Simulation summary

- Sc4AlInN6 in C2: r²SCAN+D3(BJ) ε∞ (isotropic average) 8.055
- B1 rubidium fluoride: PBEsol ε∞ (isotropic average) 2.143, static refractive index n(0) averaged over directions 1.464, ne − no 0.000 [lab value: electronic permittivity = 1.926, refractive index = 1.398 (NaCl type, at 589 nm, 291 K)]
- Cs2TeSe4 in C2/m: PBEsol (remark: doubtful) ε∞ (isotropic average) 7.956, static refractive index n(0) averaged over directions 2.821
- InAlO3 in R3c: PBE ε∞ (isotropic average) 4.227, static refractive index n(0) averaged over directions 2.056, ne − no -0.066
- Cs3KNa4Se4 in P-43m: r2SCAN ε∞ (isotropic average) 3.490
- paraelectric lithium tantalate: PBEsol ε∞ (isotropic average) 5.475, static refractive index n(0) averaged over directions 2.340, ne − no 0.106 [lab value: LiTaO3 (R3c): electronic permittivity = 4.527 (single crystal, along c, 300 K, polarized infrared reflectivity), refractive index = 2.175 (single crystal, at 589 nm), size of the birefringence = 0.006 (single crystal, at 589 nm)]
- SnSiGeO6 in P1: PBE ε∞ (isotropic average) 3.006, static refractive index n(0) averaged over directions 1.734
- SnGe2SiO8 in Imm2: PBEsol ε∞ (isotropic average) 4.247, static refractive index n(0) averaged over directions 2.061
- HfZrGeSi3N8 in Pm: PBEsol ε∞ (isotropic average) 5.831, static refractive index n(0) averaged over directions 2.415
- SiGeO4 in C2221: PBE ε∞ (isotropic average) 2.534, static refractive index n(0) averaged over directions 1.592
- Be2SeS in P-4m2: r2SCAN ε∞ (isotropic average) 5.268, static refractive index n(0) averaged over directions 2.295, ne − no 0.000
- Mg4ZrGeO8 in I-4: PBEsol ε∞ (isotropic average) 3.175, static refractive index n(0) averaged over directions 1.782, ne − no -0.014
- CsTlTiF6 in P3m1: PBEsol ε∞ (isotropic average) 2.691, static refractive index n(0) averaged over directions 1.641, ne − no -0.086
- NaLiMgC2O6 in R3: PBE ε∞ (isotropic average) 2.477, static refractive index n(0) averaged over directions 1.574, ne − no -0.166
- Li2PNO6 in R32: RPBE ε∞ (isotropic average) 2.608
- TiGeO4 in Cmmm: r2SCAN ε∞ (isotropic average) 5.380, static refractive index n(0) averaged over directions 2.320
- Sc3Al2N5 in Immm: PBEsol (remark: doubtful) ε∞ (isotropic average) 8.927, static refractive index n(0) averaged over directions 2.988
- BaSrZnWO6 in F-43m: PBEsol ε∞ (isotropic average) 4.893, static refractive index n(0) averaged over directions 2.212, ne − no 0.000
- ordered Hf0.5Ti0.5O2 in I-4m2: PBE ε∞ (isotropic average) 5.388, static refractive index n(0) averaged over directions 2.321, ne − no -0.146 [lab value: Hf0.5Ti0.5O2 (orthorhombic, Pbcn): refractive index = 2.08 (film, at 550 nm, as deposited, XPS Hf:Ti 0.48:0.52)]
- InGa2AlP2As2 in Pm: PBE (remark: doubtful) ε∞ (isotropic average) 11.68, static refractive index n(0) averaged over directions 3.418
- Bi2O2BrCl in Imma: PBE+D3(BJ) ε∞ (isotropic average) 6.432, static refractive index n(0) averaged over directions 2.536
- Pb2SeSO6 in Pm: PBEsol ε∞ (isotropic average) 4.747
- potassium tetrafluoroaluminate (KAlF4) in P4/mbm: PBEsol ε∞ (isotropic average) 2.012, static refractive index n(0) averaged over directions 1.418, ne − no -0.012
- CsRbSnCl6 in F-43m: r2SCAN ε∞ (isotropic average) 2.733, static refractive index n(0) averaged over directions 1.653, ne − no 0.000